Computed values

When Sn4GeSTe4 (R3m) is calculated with PET-OMat-S (machine-learned potential), the lowest zone-centre optic mode frequency (negative when imaginary) is 23.55 1/cm.
When InBAs2 (R3m) is calculated with DFT-r2SCAN, the lowest zone-centre optic mode frequency (negative when imaginary) is 64.21 1/cm.